Computed values

Calculations on a C interstitial defect complexed with an Al monovacancy in orthorhombic Al6Re (Cmcm) (vacancy on the 8f Al site) with RPBE (remark: not checked against measurements) yield a ΔE_f relative to the most stable C site (Al-rich limit set by E_f = 0 for a native defect) of 1.93 eV, a ΔE_f relative to the most stable C site (Re-rich limit set by E_f = 0 for a native defect) of 0.58 eV and a relative formation energy of C (most stable site = 0) at chemical potentials midway between the two limits of 0.79 eV.

Calculations on a C interstitial defect complexed with a Ru monovacancy in cubic RuAl (Pm-3m) with RPBE (remark: not checked against measurements) yield a ΔE_f relative to the most stable C site (Ru-rich limit set by E_f = 0 for a native defect) of 1.93 eV, a ΔE_f relative to the most stable C site (Al-rich limit set by E_f = 0 for a native defect) of 0.89 eV and a relative formation energy of C (most stable site = 0) at chemical potentials midway between the two limits of 1.41 eV.

Calculations on off-center C on W's site in tetragonal WSi2 (I4/mmm) with RPBE (remark: not checked against measurements; may not be converged with the cell's size) yield a ΔE_f relative to the most stable C site (W-rich limit set by E_f = 0 for a native defect) of 5.48 eV, a ΔE_f relative to the most stable C site (Si-rich limit set by E_f = 0 for a native defect) of 0.00 eV and a relative formation energy of C (most stable site = 0) at chemical potentials midway between the two limits of 1.84 eV.

With DFT-PBEsol, we obtain for a C interstitial defect complexed with an Al monovacancy in monoclinic Al8Mo3 (C2/m) (vacancy on the 4i Al site whose nearest neighbor is Al at 2.68 Å, cell with β = 101°) (remark: not checked against measurements) a ΔE_f relative to the most stable C site (Al-rich limit set by E_f = 0 for a native defect) of 2.43 eV, a ΔE_f relative to the most stable C site (Mo-rich limit set by E_f = 0 for a native defect) of 1.52 eV and a relative formation energy of C (most stable site = 0) at chemical potentials midway between the two limits of 1.98 eV.

With DFT-PBEsol, we obtain for the rearranged defect that began as C on Ca's site in rhombohedral CaSi2 (R-3m) (remark: not checked against measurements; a host atom left its site as it relaxed) a ΔE_f relative to the most stable C site (Ca-rich limit set by E_f = 0 for a native defect) of 4.55 eV, a ΔE_f relative to the most stable C site (Si-rich limit set by E_f = 0 for a native defect) of 0.35 eV and a relative formation energy of C (most stable site = 0) at chemical potentials midway between the two limits of 2.45 eV.

Calculations on a C interstitial defect complexed with a Ti monovacancy in hexagonal Ti5Si3 (P63/mcm) (vacancy on the 4d Ti site) with DFT-PBEsol (remark: not checked against measurements; a lower pair with a displaced host atom isn't counted; only metastable, as the same atoms are lower as a pair) yield a ΔE_f relative to the most stable C site (Ti-rich limit set by E_f = 0 for a native defect) of 6.74 eV, a ΔE_f relative to the most stable C site (Si-rich limit set by E_f = 0 for a native defect) of 5.32 eV and a relative formation energy of C (most stable site = 0) at chemical potentials midway between the two limits of 6.03 eV.

With DFT-r2SCAN, we obtain for off-center C on Al's site in PtAl2 (Fm-3m) (remark: not checked against measurements; a lower pair with a displaced host atom isn't counted; only metastable, as the same atoms are lower as a pair) a ΔE_f relative to the most stable C site (Pt-rich limit set by E_f = 0 for a native defect) of 2.07 eV.

With RPBE, we obtain for interstitial C next to a vacancy of Zr in ZrAl (Cmcm) (remark: not checked against measurements; only metastable, as the same atoms are lower as a pair) a ΔE_f relative to the most stable C site (Zr-rich limit set by E_f = 0 for a native defect) of 3.74 eV, a ΔE_f relative to the most stable C site (Al-rich limit set by E_f = 0 for a native defect) of 2.56 eV and a relative formation energy of C (most stable site = 0) at chemical potentials midway between the two limits of 3.15 eV.

Calculations on interstitial C next to a vacancy of Al in Al2Ti (Cmmm) (vacancy on the 2d Al site, in a hole beside the vacant site, with the a axis shorter than b) with DFT-PBEsol (remark: not checked against measurements; probably only metastable against splitting into two defects) yield a ΔE_f relative to the most stable C site (Al-rich limit set by E_f = 0 for a native defect) of 2.45 eV, a ΔE_f relative to the most stable C site (Ti-rich limit set by E_f = 0 for a native defect) of 1.72 eV and a relative formation energy of C (most stable site = 0) at chemical potentials midway between the two limits of 2.08 eV.